Within DFT-r2SCAN, LiGeBO<sub>4</sub> (I-4, #82) is found to have a q<sub>Bader</sub>(O) of -1.46 e.
Li3TcO5 (P-1) was studied in DFT-r2SCAN, where its q<sub>Bader</sub>(O) equals -1.08 e.
Within DFT-r2SCAN, Pt<sub>3</sub>Li<sub>4</sub>O<sub>8</sub> (P4<sub>3</sub>32, #212) is found to have a q<sub>Bader</sub>(O) of -1.04 e.
LiTcO4 (P2/c) was studied in DFT-r2SCAN, where its q<sub>Bader</sub>(O) equals -0.90 e.
Within DFT-r2SCAN, Pt<sub>2</sub>PdLi<sub>4</sub>O<sub>8</sub> (C2/m, #12) is found to have a q<sub>Bader</sub>(O) of -1.03 e.